Computed values

MoO9W2 in No. 65 / DFT-PBE / volume 15.2 Å³/atom
AgCo2Cu2 in No. 166, biaxially strained by +2.4% in the (0001) plane / DFT-r2SCAN / volume 12.9 Å³/atom